TiMnAu6 [C2/m] | r2SCAN | net moment: 0.61 μB/atom
Hf1 P4 Sr2 Zr1 [No. 74] | GAM (remark: doubtful: it includes the strain energy of another functional's geometry) | energy of formation: -0.50 eV/atom
K2ScTlI6 [R3] | r2SCAN | calculated band gap: 2.59 eV
Ge2 Ni1 V2 [No. 12], with the lattice vectors of NiTi2Ge2 | PBEsol (remark: doubtful: the average over energy may be far from the value at the Fermi level itself, and can even change the other way) | density of states within about 0.2 eV of the Fermi level: 0.753 states/eV per atom
chalcopyrite CuAlS2 [No. 122], -2% equibiaxial strain in (110) | r2SCAN | strain normal to the (110) plane: 1.669 %
As1 Au1 Ca1 [No. 187], +1.2% strain applied along the [1-100] axis | HSE06 | density of states within about 0.2 eV of the Fermi level: 0.171 states/eV per atom | mean Fermi velocity: 5.606 10⁵ m/s
Al2 Cu1 Ni3 [No. 156], -1.2% equibiaxial strain in (11-20) | EAM (force field) (remark: doubtful: it relaxed to a cell whose proportions differ from the given one's by over 8%) | energy relative to the unstrained cell: 1.476 meV/atom | mean in-plane stress, positive in tension: -1.544 GPa
Fe5 Si1 [No. 189] | PET-OMat-S (machine-learned potential) (remark: without LO-TO splitting) | top optical phonon: 354 cm-1
ordered W1.5Mo0.5Si [No. 42] | PET-MAD-S 1.6 (machine-learned potential) | shear modulus (Hill average): 129.6 GPa | Young's modulus (Hill average): 330.1 GPa | Poisson's ratio (Hill average): 0.274 | longitudinal speed of sound in a polycrystal: 5.539 km/s | transverse speed of sound in a polycrystal: 3.092 km/s | elastic Debye temperature: 421.6 K
F2 N2 O6 Zr1 [No. 164] | vdW-DF3-opt2 | volume: 11.9 Å³/atom
Cs1 Po1 [No. 55], +2% equibiaxial strain in (001) | r2SCAN | mean electron mass: 0.79 m_e
Se2 Sn1 Te4 Zn5 [No. 156] | r2SCAN | volume: 28.6 Å³/atom
InAl2Ga2Sb5 [P1] | r2SCAN | volume: 30.3 Å³/atom
Pu [No. 70] | LDA+SOC (remark: doubtful: it relaxed to a cell whose proportions differ from the given one's by over 8%; without LO-TO splitting) | top optical phonon: 191 cm-1
Nb2VN3 [Cm] | r2SCAN | volume: 10.0 Å³/atom
O8 Sb2 Sr3 [No. 166], +1% equibiaxial strain in (0001) | r2SCAN (remark: doubtful) | hole mass (harmonic mean over directions): 3.057 m_e
Li1 Ni1 Sc1 Si1 [No. 216] | SCAN (remark: doubtful) | mean electron mass: 0.86 m_e
Co1 V1 [No. 221], +3% strain applied along the [111] axis | PET-OMat-S (machine-learned potential) | volume: 12.3 Å³/atom
Pd2 Si2 U1 [No. 139], +1.2% equibiaxial strain in (001) | MS1 | net moment: 0.00 μB/atom
C4 Cl4 S3 [No. 2], +0.75% equibiaxial strain in (001) | MACE-MPA-0+D3(BJ) (machine-learned potential) (remark: doubtful: it relaxed to a cell whose proportions differ from the given one's by over 8%) | energy relative to the unstrained cell: 0.117 meV/atom | mean in-plane stress, positive in tension: 0.085 GPa
Ru2IrO6 [P-3m1] | PBEsol | density of states within about 0.2 eV of the Fermi level: 0.362 states/eV per atom | shear modulus (Hill average): 89.43 GPa | Young's modulus (Hill average): 245.3 GPa | elastic constant C11: 435.4 GPa | elastic constant C12: 265.4 GPa | elastic constant C13: 252.8 GPa
P2 Ru2 S1 Se1 [No. 2], P-1-ordered, unlike-pair fraction 36% | PET-OMAD-S (machine-learned potential) | volume: 15.4 Å³/atom
Sb1 Se1 [No. 44], -4.5% equibiaxial strain in (010) | rev-vdW-DF2 | volume: 27.0 Å³/atom
Cr1 Ni2 Sn1 [No. 221] | PBEsol+DMFT (remark: not the ground state) | largest lasting moment of a d shell in the paramagnet: 3.386 μB | largest instantaneous moment of a d shell: 3.649 μB
Al1 Pb1 Ti6 [No. 187] | SCAN | calculated band gap: 0.00 eV
Mo2 Nb1 Se4 Te2 [No. 187], +1.6% strain applied along the [11-20] axis | rev-vdW-DF2 | density of states within about 0.2 eV of the Fermi level: 0.480 states/eV per atom | largest spin moment on one atom: 0.014 μB | energy relative to the unstrained cell: 0.970 meV/atom | uniaxial stress, positive in tension: 0.526 GPa
Al5 Ni1 Ti1 W1 [No. 3], +3% strain applied along the [010] axis | BEEF-vdW | density of states within about 0.2 eV of the Fermi level: 0.654 states/eV per atom | energy relative to the unstrained cell: 10.49 meV/atom | uniaxial stress, positive in tension: 7.265 GPa
coronene (C24H12), 1 GPa | r²SCAN+D3(BJ) (remark: without LO-TO splitting) | top optical phonon: 3219 cm-1
Hf2 Se6 Sn1 [No. 12] | HSE06 | calculated smallest direct gap: 1.513 eV
Al1 Mo3 Pt12 [No. 123], with the lattice vectors of Cr3Pt12Al | OFR2 | net moment: 0.29 μB/atom
Bi1 Ir1 S1 [No. 198], -1.2% strain applied along the [001] axis | TASK (remark: doubtful) | hole mass (harmonic mean over directions): 0.393 m_e
Ge6 Se5 Te1 [No. 12], 2 GPa | r²SCANh | calculated band gap: 0.23 eV